Computed values

Within r²SCAN+rVV10, Bi2Br4ICl in Cm is found to have an E$_f$ of -1.03 eV/atom.